trigonal MnNi₂O₉Sr₃ (P3̄m1) by hybrid DFT (HSE06) (remark: doubtful: it includes the strain energy of another functional's geometry) => alloy formation enthalpy from the Pm3̄m parent compounds SrNiO₃ and SrMnO₃ 13.78 meV/atom